Computed values

| Compound | Functional | Unsigned quadrupole coupling constant (QCC) of V [MHz] | Highest NQR transition frequency for V [MHz] |
|---|---|---|---|
| perovskite MnVO₃ | r2SCAN+U | 3.59 | 0.715 |